Computed values

Calculations on GaIn$_3$Se$_2$S$_2$ (space group #160) (P = 6 GPa) with DFT (LDA) (remark: without LO-TO splitting) yield a top optical phonon of 324 cm⁻¹.

Calculations on Ba3Mg2Zn (space group P4/mmm) with hybrid DFT (HSE06) (remark: without LO-TO splitting) yield a top optical phonon of 149 cm⁻¹.

Calculations on Ba2LaTaO6 (space group R-3) (+2.4% biaxial strain in the (10-10) plane, other dimensions held) with DFT (PBEsol) (remark: without LO-TO splitting) yield a top optical phonon of 733 cm⁻¹.

With DFT (PBEsol), we obtain for Pd2Cu2InSn (space group I4mm) (-0.8% biaxial strain in the (110) plane) (remark: without LO-TO splitting) a top optical phonon of 217 cm⁻¹.

With DFT (r2SCAN), we obtain for AlPd$_2$Nb (space group #123) (remark: without LO-TO splitting) a top optical phonon of 312 cm⁻¹.

Calculations on Zn$_5$HgS$_5$Se (space group #156) with DFT (r2SCAN) (remark: without LO-TO splitting) yield a top optical phonon of 338 cm⁻¹.

With DFT (r2SCAN), we obtain for HfBa$_2$Se$_4$ (space group #139) (under biaxial strain of +1.5% in the (001) plane, other dimensions fixed) (remark: without LO-TO splitting) a top optical phonon of 209 cm⁻¹.

Calculations on AgEuTeF (space group #129) with SevenNet-0 (machine-learned potential) (remark: without LO-TO splitting) yield a top optical phonon of 241 cm⁻¹.